Simulation summary

Formula  Space group  System  Functional  Result  measured
Ag2HgGeTe4  Pmn21  -  DFT-r2SCAN  reflectivity at 589 nm 33.40 %; refractive index at a wavelength of 589 nm 3.405; extinction coefficient at 589 nm 1.023; refractive index at a wavelength of 193 nm 1.494; extinction coefficient at 193 nm 1.913  -
ZrNi5Ag2  I4/mmm  -  DFT-PBEsol  reflectivity at 589 nm 61.13 %; refractive index at a wavelength of 589 nm 2.784; extinction coefficient at 589 nm 3.786; refractive index at a wavelength of 193 nm 1.005; extinction coefficient at 193 nm 1.909  -
HfPdNiAl  P-3m1  -  DFT-PBEsol  reflectivity at 589 nm 40.06 %; refractive index at a wavelength of 589 nm 3.073; extinction coefficient at 589 nm 1.979; refractive index at a wavelength of 193 nm 1.450; extinction coefficient at 193 nm 2.052  -
Pd8Al  I4/mmm  -  DFT-PBEsol  reflectivity at 589 nm 66.54 %; refractive index at a wavelength of 589 nm 2.087; extinction coefficient at 589 nm 3.928; refractive index at a wavelength of 193 nm 0.943; extinction coefficient at 193 nm 1.521  -
TiCoGe  P-62m  at 10 GPa  DFT-r2SCAN  reflectivity at 589 nm 57.05 %; refractive index at a wavelength of 589 nm 3.676; refractive index at a wavelength of 193 nm 2.009; extinction coefficient at 193 nm 1.952  -
Sr2FeZnO6  Fm-3m  at 9 GPa  TM  reflectivity at 589 nm 38.34 %; refractive index at a wavelength of 589 nm 3.546; extinction coefficient at 589 nm 1.529; refractive index at a wavelength of 193 nm 1.472; extinction coefficient at 193 nm 0.271  -
In5N3As2  I4/mmm  -  DFT-r2SCAN  reflectivity at 589 nm 41.96 %; refractive index at a wavelength of 589 nm 3.100; extinction coefficient at 589 nm 2.134; refractive index at a wavelength of 193 nm 1.506; extinction coefficient at 193 nm 1.858  -
ScPt2Au  P4/mmm  -  M11-L  reflectivity at 589 nm 61.82 %; refractive index at a wavelength of 589 nm 4.070; extinction coefficient at 589 nm 4.115; refractive index at a wavelength of 193 nm 1.196; extinction coefficient at 193 nm 1.652  -
ZnHg3STe3  Pmm2  -  DFT-r2SCAN  reflectivity at 589 nm 36.35 %; refractive index at a wavelength of 589 nm 3.488; extinction coefficient at 589 nm 1.333; refractive index at a wavelength of 193 nm 1.772; extinction coefficient at 193 nm 2.052  -
NaFeO6I  P312  at 5 GPa  DFT-PBEsol  reflectivity at 589 nm 24.53 %; refractive index at a wavelength of 589 nm 2.761; extinction coefficient at 589 nm 0.699; refractive index at a wavelength of 193 nm 1.571; extinction coefficient at 193 nm 1.110  -
Ir7Hg  Fm-3m  -1.5% biaxial strain in the (111) plane, other dimensions held  DFT-PBEsol  reflectivity at 589 nm 76.41 %; refractive index at a wavelength of 589 nm 2.382; extinction coefficient at 589 nm 5.381; refractive index at a wavelength of 193 nm 1.217; extinction coefficient at 193 nm 1.878  -
MnCrIr2  P2/m  -  DFT-PBEsol  reflectivity at 589 nm 68.56 %; refractive index at a wavelength of 589 nm 5.630; extinction coefficient at 589 nm 5.260; refractive index at a wavelength of 193 nm 0.896; extinction coefficient at 193 nm 2.672  -
Sc2Ag  I4/mmm  -  TPSS  reflectivity at 589 nm 58.59 %; refractive index at a wavelength of 589 nm 1.958; extinction coefficient at 589 nm 3.188; refractive index at a wavelength of 193 nm 2.056; extinction coefficient at 193 nm 1.806  -
Hf6CoGa2  P-62m  at 16 GPa  DFT-PBEsol  reflectivity at 589 nm 52.61 %; refractive index at a wavelength of 589 nm 3.491; refractive index at a wavelength of 193 nm 1.672  -
LaGaSn  P6/mmm  -  DFT (LDA)  reflectivity at 589 nm 60.04 %; refractive index at a wavelength of 589 nm 3.038; extinction coefficient at 589 nm 3.756; refractive index at a wavelength of 193 nm 0.747; extinction coefficient at 193 nm 2.305  -
ScB3N4  Amm2  Imm2 order  SCAN  reflectivity at 589 nm 19.26 %; refractive index at a wavelength of 589 nm 2.560; extinction coefficient at 589 nm 0.090; refractive index at a wavelength of 193 nm 2.396  -
HgSiSe  P21/m  -  MGGAC  reflectivity at 589 nm 62.44 %; refractive index at a wavelength of 193 nm 0.986; extinction coefficient at 193 nm 1.685  -
La4NiPt3Sn2  Cm  -  DFT-r2SCAN  reflectivity at 589 nm 49.56 %; refractive index at a wavelength of 589 nm 2.953; extinction coefficient at 589 nm 2.792; refractive index at a wavelength of 193 nm 1.220; extinction coefficient at 193 nm 2.135  -
ScTi3Bi2P2  P3m1  -  DFT-r2SCAN  reflectivity at 589 nm 46.62 %; refractive index at a wavelength of 589 nm 3.558; extinction coefficient at 589 nm 2.426; refractive index at a wavelength of 193 nm 1.449; extinction coefficient at 193 nm 2.130  -
HBr  Fm-3m  at 1.5 GPa  rev-vdW-DF2  reflectivity at 589 nm 48.49 %; refractive index at a wavelength of 589 nm 4.277; extinction coefficient at 589 nm 2.316; refractive index at a wavelength of 193 nm 1.034; extinction coefficient at 193 nm 0.072  -
MoPbO2  P3m1  -  MS-B86bl  reflectivity at 589 nm 62.56 %; refractive index at a wavelength of 589 nm 1.339; extinction coefficient at 589 nm 2.972; refractive index at a wavelength of 193 nm 2.079; extinction coefficient at 193 nm 1.094  -
MgSiO3 post-perovskite  Cmcm  at 3 GPa  TASK  reflectivity at 589 nm 6.096 %; refractive index at a wavelength of 589 nm 1.656; extinction coefficient at 589 nm 0.000; refractive index at a wavelength of 193 nm 1.758; extinction coefficient at 193 nm 0.000  MgSiO3 (clinoenstatite, P21/c) at ambient pressure: refractive index = 1.654 (at 589 nm)
CaTiSe3  Pm-3m  -  TASK  reflectivity at 589 nm 57.81 %; refractive index at a wavelength of 589 nm 3.340; extinction coefficient at 589 nm 3.582; refractive index at a wavelength of 193 nm 1.276; extinction coefficient at 193 nm 0.924  -
HfZr2PtAu2Al3  Amm2  -4.5% biaxial strain in the (001) plane  DFT-PBEsol  reflectivity at 589 nm 52.07 %; refractive index at a wavelength of 589 nm 3.346; extinction coefficient at 589 nm 3.006; refractive index at a wavelength of 193 nm 1.726; extinction coefficient at 193 nm 2.179  -